Simulation summary

Formula; Symmetry; System; Functional; Longest Sn–X distance (X = first-shell neighbor) [Å]; Mean transverse normal strain [%]
orthorhombic FeSn2; Fmmm, No. 69; uniaxial strain ∥ [001]: +2%; GGA-PBE; 3.467; -0.374